We ran r²SCAN on an O atom (bonded to 1 In, 1 Ga and 1 Zn; 3.22 Å from the defect) at interstitial H (charge +1; as a hydroxyl; nearest metals In at 2.6 Å, In at 2.6 Å, In at 2.8 Å, Ga at 3.3 Å and In at 3.3 Å) in amorphous InGaZnO4 (remark: such values missed their lab check; a learned potential made the glass) and found that its ¹⁷O quadrupole coupling constant (C_Q) is 4.41 MHz and its electric-field-gradient (EFG) asymmetry η is 0.42.

When a Sn atom (bonded to 4 O, and to 2 O of the surface) of intact adsorbed Sn(OMe)4 on α-cristobalite SiO2(101) with 4.9 Q³ silanols/nm² (0.61 nm⁻² coverage) is calculated with HSE06 ΔSCF on r²SCAN+rVV10 geometries (remark: not checked against measurements), the core-level Sn 3d5/2 binding-energy shift (relative to Sn bonded to 4 O in gaseous Sn(OMe)4) is -0.21 eV.